Computed values

Crystal, Space group, System, Functional, Remark, Result
Gd-doped tetragonal (P42/nmc) HfO₂ with Gd on 12.5% of cation sites and compensating vacancies on 3.12% of O sites, -, "clamped to the polar phase's (001) plane at 0% biaxial strain, in its own lowest orientation, one quasi-random Hf28Gd4O62 cell", r²SCAN+rVV10, "the tetragonal cell is distorted, and is tetragonal only on average", calculated density 10.085 g cm⁻³; effective polar optical phonon frequency 250 cm-1
Al/Ta co-doped tetragonal Hf₀.₅Zr₀.₅O₂ (P42/nmc) with 6.25% Al and 6.25% Ta on the cation sites, -, "clamped to the polar phase's (001) plane at -2% biaxial strain, in its own lowest orientation, one quasi-random Hf14Zr14Al2Ta2O64 cell", r²SCAN+rVV10, "the tetragonal cell is distorted, and is tetragonal only on average", calculated density 8.170 g cm⁻³; effective polar optical phonon frequency 273 cm-1
polar orthorhombic (Pca21) Hf0.5Zr0.5O2 with V on 12.5% of the cation sites and compensating vacancies on 3.12% of the cation sites, -, "stress-free, one quasi-random Zr14Hf13V4O64 cell", r²SCAN+rVV10, -, calculated density 7.470 g cm⁻³; effective polar optical phonon frequency 248 cm-1
"polar orthorhombic (Pca21) ZrO2 with Al on 3.12% of the cation sites, Gd on 3.12% of the cation sites and compensating vacancies on 1.56% of the O sites", -, "stress-free, one quasi-random Zr30AlGdO63 cell", r²SCAN+rVV10, -, calculated density 5.969 g cm⁻³; effective polar optical phonon frequency 297 cm-1
HfN, Fm-3m, "randomly placed O atoms on N sites, 12.0 per 100 lattice sites, or 24% of the N sites", PBEsol, -, theoretical density 14.1 g cm⁻³; volume change relative to the perfect crystal with the same number of lattice sites (uncertainty at least 0.5 percentage points) 0.2 %
solid Ti(C10H11)Cl3 (C10H11 has SMILES c1cc2c([cH-]1)C1CCC2C1), -, "molecular crystal, space group Pca21, 4 formula units per primitive cell", rev-vdW-DF2, -, crystal density 1.700 g cm⁻³; lattice constant along the shortest cell axis 8.999 Å; intermediate unit cell dimension 10.098 Å; maximum cell length 12.270 Å
"monoclinic Hf₀.₅Zr₀.₅O₂, space group P21/c, doped with samarium (12.5% of cation sites) and containing 3.12% compensating oxygen vacancies", -, "stress-free, one quasi-random Hf14Zr14Sm4O62 cell", r²SCAN+rVV10, -, calculated density 7.825 g cm⁻³; effective polar optical phonon frequency 332 cm-1
amorphous Cu20Al80, -, melt-quenched, PBEsol, a learned potential made the glass, mass per unit volume 3.63 g cm⁻³
Ge-substituted Hf₀.₅Zr₀.₅O₂ with the tetragonal P42/nmc structure and an Ge cation fraction of 6.25%, -, "clamped to the polar phase's (111) plane at +3% biaxial strain, in its own lowest orientation, one quasi-random Hf15Zr15Ge2O64 cell", r²SCAN+rVV10, "the tetragonal cell is distorted, and is tetragonal only on average", calculated density 7.923 g cm⁻³; effective polar optical phonon frequency 246 cm-1
solid Ni(C12H28NP2Te)2 (C12H28NP2Te has SMILES CC(C)P(N=P([Te-])(C(C)C)C(C)C)C(C)C), -, "molecular crystal, space group P-1, 1 formula unit per primitive cell", rev-vdW-DF2, -, crystal density 1.660 g cm⁻³; lowest non-acoustic phonon frequency at the Gamma point 30 cm-1
"t-phase (P42/nmc) HfO₂ containing 12.5 at.% Y on a cation basis and compensating V_O on 3.12% of the O sites, with Y successively filling adjacent cation planes parallel to (001) of the polar phase", -, "stress-free, Hf28Y4O62 cell", r²SCAN+rVV10, "the tetragonal cell is distorted, and is tetragonal only on average", calculated density 9.827 g cm⁻³; effective polar optical phonon frequency 250 cm-1
Y-doped tetragonal (P42/nmc) HfO₂ with Y on 6.25% of cation sites and compensating vacancies on 1.56% of O sites, -, "clamped to the polar phase's (001) plane at 0% biaxial strain, in its own lowest orientation, one quasi-random Hf30Y2O63 cell", r²SCAN+rVV10, "the tetragonal cell is distorted, and is tetragonal only on average", calculated density 10.124 g cm⁻³; effective polar optical phonon frequency 203 cm-1
Os₂Al₃, "I4/mmm, No. 139", "randomly distributed substitutional Al on Os sites, 6.0 per 100 lattice sites, or 15% of the Os sites", PBEsol, -, theoretical density 9.86 g cm⁻³; volume change relative to the perfect crystal with the same number of lattice sites (uncertainty at least 0.5 percentage points) 1.8 %
Al/V co-doped tetragonal ZrO₂ (P42/nmc) with 6.25% Al and 6.25% V on the cation sites, -, "stress-free, one quasi-random Zr28Al2V2O64 cell", r²SCAN+rVV10, "the tetragonal cell is distorted, and is tetragonal only on average", calculated density 5.781 g cm⁻³; effective polar optical phonon frequency 271 cm-1
"monoclinic HfO₂, space group P21/c, doped with magnesium (3.12% of cation sites) and containing 1.56% compensating oxygen vacancies", -, "clamped to the polar phase's (111) plane at 0% biaxial strain, in its own lowest orientation, one quasi-random Hf31MgO63 cell", r²SCAN+rVV10, the monoclinic phase is strongly distorted, calculated density 9.782 g cm⁻³; effective polar optical phonon frequency 267 cm-1
tungsten, "Im3̄m, No. 229", "O atoms randomly occupying interstitial sites, 6.0 per 100 lattice sites", PBEsol, -, theoretical density 19.1 g cm⁻³; volume change relative to the perfect crystal with the same number of lattice sites (uncertainty at least 0.5 percentage points) 3.5 %